Ni₂RhAl (space group #123)
functional: HISS
remark: doubtful: it relaxed to a cell whose proportions differ from the given one's by over 8%
V/N: 12.7 Å^3/atom

HfSeH₂ (space group #31), uniaxially strained by +1% along [100]
functional: HSE06 hybrid DFT
V/N: 11.8 Å^3/atom